First-principles data

Task: estimate the r2SCAN result for GaZr4C2 [Cmcm].
Answer: optical reflectivity R at 450 nm 44 %, optical reflectivity R at 550 nm 42 %, optical reflectivity R at 633 nm 43 % and optical reflectivity R at 650 nm 44 %

Q: What does r2SCAN give for AlPd6Ba2Ge [C2/m]?
A: The optical reflectivity R at 450 nm is 54 %, the optical reflectivity R at 550 nm is 52 %, the optical reflectivity R at 633 nm is 49 % and the optical reflectivity R at 650 nm is 49 %.

Q: What does r2SCAN give for NiFe2 [P-3m1]?
A: The optical reflectivity R at 450 nm is 55 %, the optical reflectivity R at 550 nm is 61 %, the optical reflectivity R at 633 nm is 59 % and the optical reflectivity R at 650 nm is 59 %.

Task: estimate the r2SCAN result for WScC2 [P63/mmc].
Answer: optical reflectivity R at 450 nm 45 %, optical reflectivity R at 550 nm 33 %, optical reflectivity R at 633 nm 39 % and optical reflectivity R at 650 nm 40 %

Task: estimate the r2SCAN result for Nb3PTe3 [P63/m].
Answer: optical reflectivity R at 450 nm 35 %, optical reflectivity R at 550 nm 44 %, optical reflectivity R at 633 nm 42 % and optical reflectivity R at 650 nm 42 %

Task: estimate the r2SCAN result for CaMg3Zn3 [P21/m].
Answer: optical reflectivity R at 450 nm 73 %, optical reflectivity R at 550 nm 72 %, optical reflectivity R at 633 nm 69 % and optical reflectivity R at 650 nm 69 %

Task: estimate the r2SCAN result for Ba2MgAu3In4 [P-4m2].
Answer: optical reflectivity R at 450 nm 47 %, optical reflectivity R at 550 nm 58 %, optical reflectivity R at 633 nm 63 % and optical reflectivity R at 650 nm 62 %

Task: estimate the r2SCAN result for AgZn2Al [R-3m].
Answer: optical reflectivity R at 450 nm 80 %, optical reflectivity R at 550 nm 82 %, optical reflectivity R at 633 nm 82 % and optical reflectivity R at 650 nm 81 %

Q: What does r2SCAN give for BiPd3Sb [C2/m]?
A: The optical reflectivity R at 450 nm is 53 %, the optical reflectivity R at 550 nm is 57 %, the optical reflectivity R at 633 nm is 62 % and the optical reflectivity R at 650 nm is 63 %.

Q: What does r2SCAN give for Au4Ag4Ca3 [Immm]?
A: The optical reflectivity R at 450 nm is 62 %, the optical reflectivity R at 550 nm is 67 %, the optical reflectivity R at 633 nm is 71 % and the optical reflectivity R at 650 nm is 71 %.

Task: estimate the r2SCAN result for Zn4CuMg [Pmma].
Answer: optical reflectivity R at 450 nm 76 %, optical reflectivity R at 550 nm 72 %, optical reflectivity R at 633 nm 70 % and optical reflectivity R at 650 nm 69 %

Task: estimate the r2SCAN result for Al4Ti2Zr [I4/mmm].
Answer: optical reflectivity R at 450 nm 44 %, optical reflectivity R at 550 nm 52 %, optical reflectivity R at 633 nm 51 % and optical reflectivity R at 650 nm 51 %